{"formula": "PbSnO₂S", "sg": "#123", "case": "at 3 GPa", "xc": "DFT (PBE)", "calculated band gap [eV]": 0.0}